Computed values

compound & symmetry & case & method & remark & result \\
\hline
gas-phase reaction Ge(NMe2)3(OH) → Ge(NMe2)3 + OH & - & - & a collision-limit estimate on r2SCAN-D4//PBE0-D3(BJ) & not checked against measurements & log10(k∞,max/s⁻¹) at 200 °C -25.9; log10(k∞,max/s⁻¹) at 300 °C -18.2; log10(k∞,max/s⁻¹) at 400 °C -12.9 \\
the gas-phase dissociative electron attachment e⁻ + MnI(CO) → MnI⁻ + CO & - & - & B2GP-PLYP-D3(BJ)//ωB97X-D3(BJ) & not checked against measurements; spin-contaminated & thermodynamic threshold energy at 0 K -1.24 eV \\
CH₂CH(O)CH₂NC adsorbed on δ-Ni₂Si(100) (b < a < c setting) with Ni termination & - & - & optB88-vdW//rev-vdW-DF2 & the same calculation in rev-vdW-DF2 missed its lab check & formation energy relative to CH₄(g), NH₃(g), H₂O(g) and H₂(g) 4.53 eV \\
methyl-terminated amorphous SiO₂ with residual OH (2.8 Si-CH₃ and 1.4 OH per nm²), a model of SiOCH & - & reaction O-H* + Mo(C6H6)2 → O-Mo(C6H6)(C6H6·H)*, A = 1.45 nm² per cell & r2SCAN+rVV10 & this method missed its lab check on barriers; a lower path may exist; one patch of a glass that a learned potential made; the slab may have a lower form & Ea from the adsorbed state 1.46 eV \\
third transition state in the aqueous cleavage of the Hf-O bond of HfF3-OSi(OH)3 (a cluster model of a silicate of Hf) by HF & - & 3 further explicit waters, etchant at 1 mol/L, a path on which the metal first binds the new group; at this point: H transfer & B3LYP-D4/C-PCM & - & interatomic distance r(Hf-O) for the bond to the departing group 2.200 Å; absolute value of the imaginary frequency 527 cm^-1 \\
gaseous Mg(vinyl)2 & - & name: divinylmagnesium & B2GP-PLYP-D3(BJ)//ωB97X-D3(BJ) & not checked against measurements & IP_vert 8.86 eV; IP_ad 8.40 eV; adiabatic electron affinity Eea 0.25 eV; vertical electron detachment energy of the anion 0.80 eV \\
O-covered Ru(0001) at a coverage of 15.9 O atoms/nm², starting from the clean surface & - & surface area of 0.76 nm² per cell & r2SCAN+rVV10 & - & initial-state mean Bader charge of the surface ruthenium atoms that go on to bond 3 added O -0.06 e; mean Bader charge of surface Ru bonded to 3 added O, after modification 0.76 e; ⟨d(Ru–Ru)⟩ of the intact back bonds before modification for surface Ru bonded to 3 of the added O atoms 2.656 Å; dbb(Ru–Ru), mean over intact back bonds, after modification, surface Ru bonded to 3 added O 2.698 Å \\
the gas-phase dissociative ionization e⁻ + CoCp(CO)(NH3) → CoCp(CO)⁺ + NH3 + 2 e⁻ & - & - & ωB97M-V//ωB97X-D3(BJ) & not checked against measurements; a ground state's spin is unsure & thermodynamic threshold energy at 0 K 7.73 eV \\
aqueous HO₂⁻ oxidation of the Ge–Si bond in SiGe below its native oxide (modeled by the cluster Ge(OSiH₃)₃-SiH₃) & - & explicit solvation by 3 extra waters, 1 molar etchant, oxidation in more than one elementary step & PBE0-D3(BJ)/SMD//B3LYP-D4 & this method missed its lab check; the vibrations don't confirm a saddle & G(TS1) − G(separated reactants) for Ge–O formation at 25 °C 27.2 kJ mol⁻¹ \\
non-crystalline InGaZnO₄ formed by cooling at 3 kelvin per picosecond & - & O atom (bonded to 1 In, 1 Ga and 1 Zn; 3.38 Å from the defect) at an O vacancy holding two H (charge 0; as two H on metals; the missing O was bonded to 2 In and 1 Ga; nearest metals Ga at 1.9 Å, In at 2.0 Å, In at 2.5 Å, Zn at 3.1 Å and Ga at 3.4 Å) & HSE06 on r2SCAN geometries & such values missed their lab check; a learned potential made the glass & ¹⁷O quadrupolar coupling constant C_Q 5.73 MHz \\
Mg,O-codoped wurtzite Al₀.₇₅Sc₀.₂₅N with 2.08% of the cation sites occupied by Mg and 2.08% of the anion sites by O & - & fully relaxed, one Al₃₅Sc₁₂MgN₄₇O SQS, uniform switching through the layered hexagonal (P6_3/mmc) structure & r2SCAN+rVV10 & not checked against measurements & polarization reversal barrier 120.1 meV per formula unit; energy of the switched state relative to the initial state, with the dopant sites unchanged 11.3 meV per formula unit \\
the reaction SiH2SiH2* → 2 SiH2* on Si-terminated tetragonal WSi2(112) & - & - & rev-vdW-DF2 & not checked against measurements & energy of reaction with all species adsorbed separately -0.17 eV \\
amorphous indium gallium zinc oxide with an atomic ratio of In:Ga:Zn = 1:1:2 & - & O atom (bonded to 1 In, 1 Ga and 2 Zn; 2.76 Å from the defect) at interstitial H (charge +1; as a hydroxyl; nearest metals Ga at 2.3 Å, Zn at 2.4 Å, Zn at 2.5 Å, Zn at 2.6 Å and In at 3.1 Å) & DFT (r2SCAN) & such values missed their lab check; a learned potential made the glass & ¹⁷O quadrupolar coupling constant C_Q 2.39 MHz; η (EFG) 0.83 \\
monoclinic ZrO₂ & - & Fe-for-Zr substitution, charge -1, spin 5/2, about C1 symmetry, nucleus: O with 1 Fe at 1.96 Å and 2 Zr at 2.03 to 2.14 Å, 1.96 Å from the atom with the most spin & r2SCAN on HSE06 geometries & - & CQ(¹⁷O) -1.34 MHz; integrated spin magnetization in the atom's Voronoi volume 0.158 electrons \\
clean W(110) surface & - & N atom (bonded to O, and to 3 W of the surface) of intact adsorbed NO, coverage = 0.88/nm2 & r2SCAN+rVV10 & at best metastable, as a reacted form is lower & N–O bond length 1.44 Å; smallest r(N–W) to a substrate atom 2.02 Å; longest N–W bond length to the surface 2.22 Å; height along the surface normal, measured from the adsorbate-free slab's topmost heavy atom 1.3 Å \\
polar orthorhombic (Pca21) Hf0.5Zr0.5O2 with La on 12.5% of the cation sites and compensating vacancies on 3.12% of the O sites & - & (111) film at +2% biaxial strain, one quasi-random Hf14Zr14La4O62 cell & DFT-LDA & not checked against measurements; the polar phase is strongly distorted & computed bandgap (counting any defect levels) 3.74 eV \\
a-HfO₂ (6.7 OH/nm²) & - & reaction O-H* + Hf(MeCp)2Me(OMe) → O-Hf(MeCp)2Me* + MeOH (Hf(MeCp)2Me(OMe) = methoxo(methyl)bis(methylcyclopentadienyl)hafnium) at a full inhibitor layer of bis(dimethylamino)dimethylsilane (bound by SiMe2(NMe2)2 + H* → SiC4H12N* + C2H7N; 1.7 per nm²), less one molecule per cell,, A = 1.19 nm² per cell & ωB97M-V//r2SCAN+rVV10 & not checked against measurements; one patch of a glass that a learned potential made & ETS relative to the separated reactants -0.53 eV; Ea from the adsorbed state 1.02 eV; change in transition-state energy due to the inhibitor (inhibited − uninhibited, most favorable site on each) 0.22 eV; ΔE_rxn (separated reactants → separated products) -0.39 eV \\
wurtzite BeO & P6₃mc, hexagonal & Cu in an interstitial position & DD-RSH-CAM & a lower state may be missing; the carriers may be the host's own; less sure for a partly filled d or f shell; the host's gap may be too wide; this method missed its lab check & (+2/+1) charge transition level above the VBM 4.48 eV; (+2/+1) charge transition level below the CBM 7.19 eV; (+1/-1) charge transition level above the VBM 8.91 eV; (+1/-1) charge transition level below the CBM 2.77 eV \\
cubic LuCu₅ & - & r²SCAN geometry & LAK + Boltzmann transport with a constant mean free path & the same calculation in r2SCAN missed its lab check & ordinary Hall coefficient R0 in the weak-field limit at 295 K (negative for electron-like carriers) 0.937 ×10⁻¹⁰ m³/C \\
Pca2₁ HfO₂ with 3.12% Mg on cation sites, compensated by vacancies on 1.56% of O sites & - & (001) thin film under +1% biaxial strain, one quasirandom Hf₃₁MgO₆₃ supercell & HSE06 on r2SCAN+rVV10 geometries & not checked against measurements & computed bandgap (counting any defect levels) 5.35 eV \\
gas-phase reaction Rh(CH2CHCH2)3 → Rh(CH2CHCH2) + CH2CHCH2CH2CHCH2 & - & - & r2SCAN+rVV10//PBE0-D3(BJ) & the same calculation in ωB97M-V missed its lab check on main-group barriers; the saddle lies below the separated products & activation enthalpy at 298 K (one step) 117.1 kJ mol⁻¹ \\
Mo_2 on clean NiAl(110) & - & lowest-energy geometry found, no chemical reaction with the support & r2SCAN+rVV10 & this method missed its lab check & per-atom dissociation energy of the supported cluster into isolated adatoms 0.89 eV; dissociation energy for loss of one atom as an isolated adatom 1.77 eV; E_f/atom, referenced to the bulk metal 2.27 eV; average binding energy per atom of the supported cluster, free-atom reference (positive = bound) 3.72 eV \\
the reaction Rh(acac)(cod)* → Rh(cyclo[CH2CH2CHCHCH2CHCHCH])(acac)* + H* on Rh(211) & - & acac: acetylacetonate, cod: 1,5-cyclooctadiene & harmonic transition-state theory on optB88-vdW//rev-vdW-DF2 & the same calculation in rev-vdW-DF2 missed its lab check on barriers & log10 kf(200 °C) in s⁻¹ 6.5; log10 kf(300 °C) in s⁻¹ 7.7; log10 kf(400 °C) in s⁻¹ 8.5; common logarithm of the rate constant of the back reaction in s⁻¹ per site, at 300 °C and unit coverages -5.8; log10 of the fraction of gas-phase collisions with the surface that lead to reaction at 300 °C 0.0 \\
SiH₂N(CH₃)₂ adsorbed on CsCl-type RuSi(110) with Ru/Si termination & - & - & rev-vdW-DF2 & - & r_max(Si–H), adsorbate-internal bonds 1.74 Å \\
one N atom replacing one O atom in amorphous In-Ga-Zn oxide (In:Ga:Zn atomic ratio 1:1:4) & - & original O-site coordination: Ga, Zn and In at 1.83, 1.98 and 2.05 Å, respectively & hybrid DFT (HSE06) & a learned potential made the glass; not checked against measurements, and a related check on crystals missed; one site in one model & (+1/-1) charge transition level above the VBM 1.75 eV \\
monoclinic B₄C & Cm, monoclinic & Sn-for-C substitution, site 2a, first shell 6 × B at 1.74 Å on average, μi = μi(elemental) & hybrid DFT (HSE06) & not checked against measurements & defect formation energy at mid-gap 6.06 eV; most stable charge state with the Fermi level at midgap 0.00 e; formation energy E_f of the defect with charge +1 for a Fermi level at the top of the valence band 5.94 eV; formation energy E_f of the defect with charge 0 for a Fermi level at the top of the valence band 6.06 eV; formation energy E_f of the defect with charge -2 for a Fermi level at the top of the valence band 13.14 eV \\
single adatom of Co on a one-layer-thick WSe₂ sheet & - & - & DFT (PBEsol) & the same calculation in r2SCAN+rVV10 missed its lab check on metal adatoms & adsorption energy relative to the free atom (negative = bound) -2.703 eV \\
Si–O bond cleavage in Si(OSiH₃)₃-OH (a cluster model of SiO₂) by H₃PO₄ in aqueous solution & - & 3 additional explicit water molecules, 1 M etchant, associative mechanism & B3LYP-D4/C-PCM & this method missed its lab check & free energy difference at 25 °C between the two points that fix the ωB97M-V barrier (upper minus lower) 68.1 kJ mol⁻¹ \\
the gas-phase ion-pair formation e⁻ + Al(O2CH)3 → Al(O2CH)2⁺ + O2CH⁻ + e⁻ & - & - & r2SCAN-D4//ωB97X-D3(BJ) & not checked against measurements & thermodynamic threshold energy at 0 K 8.69 eV \\
reactant complex of the gas-phase abstraction Ru(CH2CHCHCH2)(PhEt) + H → Ru(cyclo[C(CH2CH2)CHCHCHCHCH])(CH2CHCHCH2) + H2 & - & doublet; PhEt: ethylbenzene & PW6B95-D3(BJ)//ωB97X-D3(BJ) & not checked against measurements & ΔH(298 K) relative to separated reactants -79.0 kJ mol⁻¹ \\
germanium-doped InAs (F-43m) with a dopant concentration of 6.6×10²⁰ atoms/cm³ (3.7% of the indium replaced) & - & regular array of uncharged dopant atoms, r2SCAN+rVV10-optimized cell of the undoped host, spin-orbit effects omitted & DFT (r2SCAN) & not checked against measurements; the doped cell's gap is inverted & energy of the lowest split conduction-band-edge level in the doped crystal relative to the undoped edge -0.243 eV; spectral weight of the lowest sublevel of the split CBM 81 %; energy of the second-lowest split conduction-band-edge level in the doped crystal relative to the undoped edge 0.627 eV; unfolding weight of the second CBM sublevel in order of increasing energy 17 % \\
amorphous indium gallium zinc oxide with an atomic ratio of In:Ga:Zn = 2:1:1 & - & O atom (bonded to 3 In and 1 Ga; 3.07 Å from the defect) at interstitial H (charge -1; as a hydroxyl; nearest metals In at 2.7 Å, In at 2.8 Å, In at 2.9 Å, Ga at 2.9 Å and Ga at 2.9 Å) & DFT (r2SCAN) & such values missed their lab check; a learned potential made the glass; metals trap two of the electrons, and in HSE06 such forms are almost never as stable as charge +1; includes a lasting rearrangement of the glass & ¹⁷O quadrupolar coupling constant C_Q -1.91 MHz; η (EFG) 0.77 \\